formula	system	functional	remark	result
aqueous cleavage of the Si-O bond of Si-OH at a corner of the cube Si8O12, whose other corners bear H (a cluster model of SiO2) by water (helped by H3PO4)	3 further explicit waters, etchant at 1 mol/L, associative path	r2SCAN-D4/SMD//B3LYP-D4	this method missed its lab check; a structure keeps a stray imaginary mode	Gibbs energy of the addition intermediate at 25 °C measured from the isolated reactants 59.6 kJ/mol
the aqueous oxidation of the Si-H bond of Si(OSiH3)2(SiH3)-H (a cluster model of silicon's native oxide) by H2SO5	3 further explicit waters, etchant at 1 mol/L, its parts already together, multistep oxidation	LC-ωPBE-D3(BJ)/SMD//B3LYP-D4	this method missed its lab check; a structure keeps a stray imaginary mode	Gibbs energy of the addition intermediate at 25 °C measured from the isolated reactants 61.2 kJ/mol
Ti-N bond-breaking reaction in wet etching of an oxidized titanium nitride surface (modeled as the cluster Ti(OH)₃-NHTi(OH)₃) by aqueous HF	3 further explicit waters, etchant at 1 mol/L, a path on which the metal first binds the new group	LC-ωPBE-D3(BJ)/SMD//B3LYP-D4	this method missed its lab check; includes the metal's uptake of water; the metal may hold too few waters; forms with a further bridge, which can be much lower, were left out	Gibbs energy with respect to the infinitely separated reactants of the intermediate with the bond intact and a new group other than water coordinated to the metal at 25 °C -64.4 kJ/mol; G(product complex) − G(separated reactants) at 25 °C -119.4 kJ/mol
aqueous cleavage of the Ti-N bond of Ti(NH2)3-NHTi(NH2)3 (a cluster model of a nitrogen-rich nitride of Ti) by HF with H3O⁺	3 further explicit waters, etchant at 1 mol/L, its parts already together, a path on which the metal first binds the new group	r2SCAN-D4/SMD//B3LYP-D4	this method missed its lab check; includes the metal's uptake of water; the metal may hold too few waters; forms with a further bridge, which can be much lower, were left out	Gibbs energy with respect to the infinitely separated reactants of the intermediate with the bond intact and a new group other than water coordinated to the metal at 25 °C -561.5 kJ/mol; relative free energy of TS2 at 25 °C (Ti-N cleavage, separated reactants taken as zero) -517.9 kJ/mol
rupture of the Si–Br bond of the post-halogen-etch silicon model cluster Si(SiH₃)₃–Br by H₃PO₄(aq)	3 further explicit waters, etchant at 1 mol/L, associative path	LC-ωPBE-D3(BJ)/SMD//B3LYP-D4	this method missed its lab check	Gibbs energy of the addition intermediate at 25 °C measured from the isolated reactants 10.2 kJ/mol; Gibbs free energy ΔG at 25 °C of the second transition state, in which the Si–Br bond breaks and H is transferred, referenced to infinitely separated reactants 14.8 kJ/mol
acid hydrolysis of the Ge–O bond in the SiGe cluster model Ge(SiH₃)₃-OH by aqueous H₃O⁺	3 further explicit waters, etchant at 1 mol/L, associative path	r2SCAN-D4/SMD//B3LYP-D4	this method missed its lab check; a structure keeps a stray imaginary mode	Gibbs energy of the addition intermediate at 25 °C measured from the isolated reactants 25.7 kJ/mol
aqueous Ga–P oxidation reaction between Cl₂ and the Ga(OH)₂(H₂O)–PH₂ molecular cluster model of GaP	3 further explicit waters, etchant at 1 mol/L, multistep oxidation	r2SCAN-D4/SMD//B3LYP-D4	this method missed its lab check; includes the metal's uptake of water; the metal may hold too few waters	Gibbs energy of the intermediate relative to the separated reactants (with the bond whole and no new group other than water on the metal after the oxidant has split, 25 °C) -228.3 kJ/mol